DFT results

* a-Si3N4 surface bearing 4.3 NH2 groups and 4.3 NH groups per nm², reaction N-H* + Hf(NMe2)4 → N-Hf(NMe2)3* + HNMe2 (Hf(NMe2)4 = tetrakis(dimethylamido)hafnium) at a full inhibitor layer of pivalic acid (bound by tBuCOOH + NH2* → C5H9O2* + NH3; 3.4 per nm²), less one molecule per cell,, 1.16 nm² cell, gas at 10 Pa: transition-state theory on ωB97M-V//r2SCAN+rVV10 (remark: not checked against measurements; its edge-sharing tetrahedra may be unusually reactive; one patch of a glass that a learned potential made; the slab has a lower form; with estimated vibrations) log10 of the net rate per site in s⁻¹, ignoring competing reactions (150 °C) -24.8, log10 of the net rate per site in s⁻¹, ignoring competing reactions (250 °C) -21.3, log10 of the net rate per site in s⁻¹, ignoring competing reactions (350 °C) -19.0
* α-cristobalite SiO2(101) with 4.9 Si-H per nm², reaction Si-H* + MoCl5 → Si-MoCl4* + HCl, 1.63 nm² cell, gas at 10 Pa: transition-state theory on r2SCAN+rVV10 (remark: this method missed its lab check on sticking probabilities; with estimated vibrations) log10 of the net rate per site in s⁻¹, ignoring competing reactions (150 °C) -11.0, log10 of the net rate per site in s⁻¹, ignoring competing reactions (250 °C) -9.1, log10 of the net rate per site in s⁻¹, ignoring competing reactions (350 °C) -7.7, log10 of the net rate per site in s⁻¹, ignoring competing reactions (450 °C) -6.8
* clean Ru(0001), reaction Mo(NMe2)4 → Mo(NMe2)3* + NMe2* (Mo(NMe2)4 = tetrakis(dimethylamido)molybdenum), 1.01 nm² cell, gas at 10 Pa: transition-state theory on optB88-vdW//r2SCAN+rVV10 (remark: r2SCAN+rVV10 missed its lab check on sticking probabilities; a structure isn't fully relaxed; crowded by its periodic images; the path was followed in a higher electronic state; with estimated vibrations) log10 of the net rate per site in s⁻¹, ignoring competing reactions (150 °C) 4.2, log10 of the net rate per site in s⁻¹, ignoring competing reactions (250 °C) 4.1, log10 of the net rate per site in s⁻¹, ignoring competing reactions (350 °C) 4.1, log10 of the net rate per site in s⁻¹, ignoring competing reactions (450 °C) 4.1
* amorphous Al2O3 surface bearing 7.2 OH groups per nm², reaction O-H* + CoCp2 → O-Co(C5H5)* + CpH (CoCp2 = bis(cyclopentadienyl)cobalt), 1.11 nm² cell, gas at 10 Pa: transition-state theory on HSE06-D3(BJ)//r2SCAN+rVV10 (remark: r2SCAN+rVV10 missed its lab check on sticking probabilities; a spin crossing wasn't calculated; its electronic state is in doubt; one patch of a glass that a learned potential made; the slab has a lower form) log10 of the net rate per site in s⁻¹, ignoring competing reactions (150 °C) -5.5, log10 of the net rate per site in s⁻¹, ignoring competing reactions (250 °C) -4.5, log10 of the net rate per site in s⁻¹, ignoring competing reactions (350 °C) -3.8, log10 of the net rate per site in s⁻¹, ignoring competing reactions (450 °C) -3.3
* clean W(110), reaction Hf(OtBu)4 → C16H35HfO4* + H* (by C-H scission; Hf(OtBu)4 = tetrakis(tert-butoxo)hafnium) at a full inhibitor layer of trimethoxy(propyl)silane (bound by Si(nPr)(OMe)3 → SiC5H13O2* + CH2O* + ½ H2; 2.0 per nm²), 1.48 nm² cell, gas at 10 Pa: transition-state theory on rev-vdW-DF2//r2SCAN+rVV10 (remark: not checked against measurements; an unconfirmed saddle; assumes that the H is carried off; the inhibitors move aside, over an unknown barrier; with estimated vibrations) log10 of the net rate per site in s⁻¹, ignoring competing reactions (150 °C) -19.3, log10 of the net rate per site in s⁻¹, ignoring competing reactions (250 °C) -17.0, log10 of the net rate per site in s⁻¹, ignoring competing reactions (350 °C) -15.5